DFT results

* amorphous InGaZnO4 (cooled at 3 K/ps), Ga atom (bonded to 5 O; 3.72 Å from the defect) at interstitial H (charge +1; as a hydroxyl; nearest metals Zn at 2.4 Å, Zn at 2.4 Å, In at 2.5 Å, Ga at 2.6 Å and Ga at 2.9 Å): HSE06 on r2SCAN geometries (remark: such values missed their lab check; a learned potential made the glass; includes a lasting rearrangement of the glass) ⁷¹Ga quadrupolar coupling constant C_Q -7.6 MHz